Simulation summary

Calculations on barium rhodium silicide (BaRh2Si9) in C2/c with HSE yield a computed least direct gap of 0.54 eV.